Calculated properties

At the r2SCAN-L level, Ta2W3S10 [Cm] shows a density of states within about 0.4 eV of the Fermi level of 0.326 states/eV per atom.

According to HSE06 hybrid DFT, a neutral Cu-on-Pd antisite (Cu_Pd) (next to 2 Cu, 3 In and 7 Pd) in Pd4CuIn [C2/m] (36-site supercell) has a density of states within about 0.4 eV of the Fermi level of 0.274 states/eV per atom.

At the HISS level, Co2Pd3Ni3 [Cm] (remark: doubtful: the cells may be in different spin or electronic states, so their differences needn't come from the stated change) shows a density of states within about 0.4 eV of the Fermi level of 0.250 states/eV per atom, a spin polarisation near the Fermi level of -14.23 % and a largest spin moment on one atom of 2.267 μB.

According to r2SCAN meta-GGA, the neutral Mg vacancy (V_Mg) (site 2 of 5) in Mg12AuIn3 [P4/mmm] (32-site supercell) (remark: doubtful) has a density of states within about 0.4 eV of the Fermi level of 0.407 states/eV per atom.

According to optB88-vdW, the neutral Ir vacancy (V_Ir) (site 2 of 3) in La4Ir3Cu [Pmm2] (32-site supercell) has a density of states within about 0.4 eV of the Fermi level of 0.636 states/eV per atom.

At the DFT (PBEsol) level, an As-on-Mn substitution (As_Mn) in Heusler Co2MnGa [Fm-3m] (12.5% As doping) shows a density of states within about 0.4 eV of the Fermi level of 0.642 states/eV per atom, a spin polarisation near the Fermi level of 56.09 %, a net spin moment of the cell of 30.58 μB and a largest spin moment on one atom of 2.768 μB.

At the optB88-vdW level, Ca2Ir2GaAl [C2/c] shows a density of states within about 0.4 eV of the Fermi level of 0.410 states/eV per atom.

According to r2SCAN meta-GGA, a neutral Rh vacancy in Ca2IrRh3 [R-3m] (24-atom cell) (remark: doubtful: the average over energy may be far from the value at the Fermi level itself, and can even change the other way) has a density of states within about 0.4 eV of the Fermi level of 0.873 states/eV per atom.

According to DFT (PBEsol), the neutral La vacancy (Vac_La) in La3VAlS7 [P6_3] (24-site supercell) (remark: not the ground state; doubtful: the moment doesn't fit the electron count, so bands are partly filled on this k-mesh) has a density of states within about 0.4 eV of the Fermi level of 0.273 states/eV per atom, a spin polarisation near the Fermi level of 60.59 %, a net spin moment of the cell of 2.648 μB and a largest spin moment on one atom of 1.200 μB.

At the r2SCAN meta-GGA level, a neutral Ga-on-Co antisite (Ga_Co) in CrCo2GaC [P4/mmm] (30-site supercell) shows a density of states within about 0.4 eV of the Fermi level of 0.520 states/eV per atom, a spin polarisation near the Fermi level of -30.20 %, a net spin moment of the cell of 18.86 μB and a largest spin moment on one atom of 1.675 μB.

According to LAK, Ti2TaMoPt4Al8 [Fmm2] has a density of states within about 0.4 eV of the Fermi level of 0.611 states/eV per atom.

At the DFT (PBEsol) level, the neutral Sn vacancy (V_Sn) (next to 4 Au and 2 Cu) in Au4CuInSn6 [P1] (24-site supercell) shows a density of states within about 0.4 eV of the Fermi level of 0.416 states/eV per atom.